DFT results

magnesium scandium sulfide (MgSc₂S₄) (Imma) / a calculation of effective masses (r²SCAN on HSE06's structure, without spin-orbit coupling) / average hole effective mass 0.96 m0 / electron DOS mass 0.71 m0 / minimum directional electron effective mass 0.43 m0 / maximum directional electron effective mass 1.19 m0 / vertical energy gap from the conduction band edge to the next band up 0.04 eV / density of states effective mass of holes mdh 1.10 m0
Li2PbO2 (Fdd2) / r²SCAN, averaged at 300 K / average hole effective mass 2.053 m0
CaFeZnAs₂ (calcium iron zinc arsenide) (P2₁/c) / r²SCAN, averaged at 300 K / average hole effective mass 2.49 m0
Li₂CaTa₂O₇ (lithium calcium tantalum oxide) (I4/mmm) / a calculation of effective masses (r²SCAN on HSE06's structure, without spin-orbit coupling) / average hole effective mass 3.04 m0 / electron DOS mass 1.20 m0 / minimum directional electron effective mass 0.31 m0 / vertical energy gap from the conduction band edge to the next band up 0.14 eV / density of states effective mass of holes mdh 4.55 m0 / smallest principal effective mass of holes 2.42 m0
O6 Sb1 Sr2 Y1 (Fm3̄m) / a calculation of effective masses (r²SCAN on HSE06's structure, without spin-orbit coupling) / average hole effective mass 2.08 m0 / electron DOS mass 0.38 m0 / minimum directional electron effective mass 0.39 m0 / maximum directional electron effective mass 0.39 m0 / vertical energy gap from the conduction band edge to the next band up 0.94 eV / density of states effective mass of holes mdh 6.14 m0
InAlO₃ (indium aluminum oxide) (P6₃/mmc) / a calculation of effective masses (r²SCAN on HSE06's structure, without spin-orbit coupling) / average hole effective mass 2.01 m0 / electron DOS mass 0.30 m0 / minimum directional electron effective mass 0.30 m0 / maximum directional electron effective mass 0.31 m0 / vertical energy gap from the conduction band edge to the next band up 1.77 eV / density of states effective mass of holes mdh 6.20 m0
indium orthovanadate-V / r²SCAN, averaged at 300 K / average hole effective mass 1.65 m0
S1 Se2 Zr1 (P2₁/m) / a calculation of effective masses (r²SCAN on HSE06+D3's structure, without spin-orbit coupling) / average hole effective mass 1.17 m0 / smallest principal effective mass of holes 0.48 m0 / hole effective mass in the heaviest direction 5.62 m0 / density of states effective mass of holes mdh 2.90 m0 / splitting between the top two valence bands at the VBM 0.15 eV / smallest separation ΔE_min to the next band for near-edge hole states 0.04 eV